Calculated properties

We ran r²SCAN on the (110) surface of KFeO2 in I-42d and found that its surface energy is 1.01 J/m2.